Crystal  Space group  System  Functional  Calculated band gap [eV]
ZrCd3  Pm-3m  (111) surface, 10.0 Å film  HSE03  0.00